amorphous InGaZnO4 (cooled at 3 K/ps), Ga atom (bonded to 4 O; 3.61 Å from the defect) at an O vacancy holding one H (charge +1; as H on metal; the missing O was bonded to 2 In, 1 Ga and 1 Zn; nearest metals In at 2.1 Å, Zn at 2.2 Å, Ga at 2.2 Å, In at 2.8 Å and Ga at 3.3 Å) / r²SCAN (remark: such values missed their lab check; a learned potential made the glass; includes a lasting rearrangement of the glass) / quadrupole coupling C_Q of ⁷¹Ga 21.5 MHz / field-gradient asymmetry η 0.45
Ga$_2$O$_3$ (amorphous), Ga atom (bonded to 5 O at 1.85 to 2.11 Å), melt-quench model no. 1, without defects / r²SCAN (remark: such values missed their lab check; a learned potential made the glass) / quadrupole coupling C_Q of ⁷¹Ga -21.0 MHz / field-gradient asymmetry η 0.59
amorphous In-Ga oxide (In:Ga = 1:2), Ga atom (bonded to 4 O; 3.30 Å from the defect) (the lower in coupling of 2 such) at an O vacancy (charge +2; the missing O was bonded to 4 Ga; nearest metals Ga at 2.1 Å, Ga at 2.1 Å, Ga at 2.1 Å, Ga at 2.2 Å and Ga at 3.3 Å) / r²SCAN (remark: such values missed their lab check; a learned potential made the glass) / quadrupole coupling C_Q of ⁷¹Ga -16.3 MHz / field-gradient asymmetry η 0.65
a-InGaZnO (In:Ga:Zn = 1:1:4), Ga atom (bonded to 4 O; 3.83 Å from the defect) at an O vacancy holding one H (charge -1; as H on metal; the missing O was bonded to 4 Zn; nearest metals Zn at 1.5 Å, Zn at 1.7 Å, In at 2.1 Å, Zn at 2.7 Å and Zn at 3.3 Å) / HSE06 on r2SCAN geometries (remark: such values missed their lab check; a learned potential made the glass; it may ionize in a larger cell; metals trap two of the electrons, and in HSE06 such forms are almost never as stable as charge +1) / quadrupole coupling C_Q of ⁷¹Ga -14.9 MHz